Simulation summary

HSE predicts that the neutral V_Pt defect (5-fold site) in Sr2Pt3Ga4Sn in P-4m2 (supercell of 30 atoms) has a density of states within about 0.4 eV of the Fermi energy of 0.379 states/eV per atom. r²SCAN predicts that CrIn2S4 in Imma has an enthalpy of formation of -0.82 eV per atom. HSE predicts that the Cr_Mn defect in MnBiAsO5 in P-1 (site fraction 1/4) has a substitution energy E_sub of 0.38 eV. PET-MAD-S 1.6 (machine-learned potential) gives Sr substituting for Ca in CaNi3Al2 in P6/mmm (1 in 6) a substitution energy E_sub of 0.53 eV. PBEsol+SOC predicts that the (100) surface of NpRu2Si2 in I4/mmm (4.1 Å film) (remark: doubtful: differences from other cells or methods may come from unequal k-meshes, smearings or other settings) has a density of states within about 0.2 eV of the Fermi energy of 1.722 states/eV per atom, a maximum local spin moment of 3.136 μB and a maximum absolute local orbital moment of 3.218 μB. GGA-PBEsol gives Pd2Ni(100) in I4/mmm (t_film = 6.8 Å) a surface energy of 2.13 J/m². vdW-DF3-opt2 gives Sc3BiTe2(001) in Immm (t_film = 18.6 Å) a workfunction of 3.50 eV. LDA predicts that beta-FeB(001) (t_film = 5.9 Å) has a net spin moment of 0.86 μB/atom. rev-vdW-DF2 gives Pd5Au2Cu in I4/mmm (remark: doubtful: it includes the strain energy of another functional's geometry) an enthalpy of formation of -0.07 eV per atom. r²SCAN predicts that Ta2MoW2CrN6 in C2/m has an enthalpy of formation of -0.61 eV per atom. AM05 predicts that the neutral V_In defect in InGaAl2O6 in R-3 (supercell of 40 atoms) has a calculated maximum bandgap in the neighbourhood of the Fermi energy of 3.125 eV and a calculated gap between the highest occupied and lowest unoccupied levels of 0.000 eV. PBEsol+DMFT predicts that the neutral V_Ca defect in CaLaCo4 in F-43m (supercell of 24 atoms) has a maximum PM-phase persistent d-shell moment of 0.955 μB and a max. instantaneous d moment of 1.641 μB. r2SCAN+rVV10 gives Sn substituting for Ga in YPd8Ga4 in C2/m (1 in 8) a density of states within about 0.4 eV of the Fermi energy of 0.397 states/eV per atom. HSE predicts that Sr2CuGa(11-20) in R3m (t_film = 8.7 Å) has a workfunction of 2.87 eV. HSE12 gives KICl2 in C2/c a calculated maximum bandgap in the neighbourhood of the Fermi energy of 3.878 eV and a calculated gap between the highest occupied and lowest unoccupied levels of 3.878 eV. HSE gives the Ir_Ru defect in WRuNi2 in P4/mmm (site fraction 1/8) a density of states within about 0.4 eV of the Fermi energy of 0.527 states/eV per atom. PBEsol+D3 gives NaPSe3 in P-1 (remark: doubtful: it includes the strain energy of another functional's geometry) an enthalpy of formation of -0.42 eV per atom. vdW-DF2 predicts that Hf3Ti3CuTe2 in P-62m (remark: doubtful: it includes the strain energy of another functional's geometry) has an enthalpy of formation of -0.08 eV per atom. LDA+SOC gives the As_Ta defect (site 2 of 2) in 6R-TaS2 in R3m (site fraction 1/8) a density of states within about 0.4 eV of the Fermi energy of 0.366 states/eV per atom. r²SCAN gives Si substituting for P (next to 1 Al and 3 Ga) in Ga7AlN6P2 in Cm (1 in 4) an a-axis length of 12.59 Å, a lattice constant b of 3.278 Å, a c-axis length of 11.67 Å, an average distance from the dopant site to its 4 nearest neighbors of 2.304 Å and a lattice volume change on a per-atom basis of 0.392 %. LDA gives a neutral C interstitial in ScZr3Sn2 in P-4m2 (24-atom cell, from the pure elements) (remark: doubtful: it includes the strain energy of another functional's geometry) a defect formation energy of -0.97 eV. HISS gives a two-dimensional structure of Sn2ZrF8 in C2/m (2 ML) a calculated energy band gap of 5.87 eV. HSE gives Fe5Sn(10-10) in P-3m1 (t_film = 3.5 Å) a density of states within about 0.2 eV of the Fermi energy of 0.281 states/eV per atom and a maximum local spin moment of 3.176 μB. GGA-PBEsol predicts that MgNi2In4(10-11) in R-3m (t_film = 7.4 Å) has a surface energy of 0.93 J/m².